Simulation summary

* Ga3In2N6Y (P3m1, #156), carbon atom occupying a nitrogen lattice site (CN) (site 1 of 6), 16.7% C doping: DFT (PBEsol) (remark: doubtful) net spin magnetisation per cell 0.210 μ_B, highest spin moment of any atom 0.095 μ_B
* SnSi9 (Cm), neutral Si vacancy (site 8 of 9), 30-atom cell: DFT (PBEsol) (remark: doubtful: the moment doesn't fit the electron count, so bands are partly filled on this k-mesh) net spin magnetisation per cell 0.645 μ_B, highest spin moment of any atom 0.087 μ_B
* ordered W0.5Mo0.5Si2 (P2, #3), niobium atom occupying a tungsten lattice site (NbW) (site 2 of 3), 1 out of 6: DFT (PBE) substitutional energy -0.92 eV
* Hg2INaS (P4/mmm, #123): HSE06 hybrid DFT calculated bandgap energy 0.00 eV
* LaSr (11-20) surface (P-6m2, #187), thickness t = 7.7 Å: DFT (PBEsol) specific surface energy 0.61 J/m²
* Al3AsIn3PSb4 (Cm, #8): DFT (PBE) mixing energy relative to In3Al3As2Sb4 and In3Al3P2Sb4 in the Cm structure 0.226 meV atom⁻¹
* B2NP (11-20) surface (R3m, #160), thickness t = 8.7 Å: LAK E_vac − E_CBM 4.29 eV
* AlInO3 (R3, #146): SevenNet-0 (machine-learned potential) incompressibility 145 GPa